Simulation summary

Ti3VC2P2(11-20) surface in No. 156, 6.2-Å-thick slab by DFT (PBEsol) => work function 4.12 eV
Sc5SnBi4(110) surface in No. 87, 6.6-Å-thick slab by HSE06 hybrid DFT => work function 4.53 eV
Co, (0001) surface slab, thickness ~10 Å, Fe replacing the outermost Co atoms by r2SCAN meta-GGA => work function 5.06 eV
Ba3In4Ge2 in C2/m, (010) surface, 7.1 Å film by HSE06 hybrid DFT => work function 2.99 eV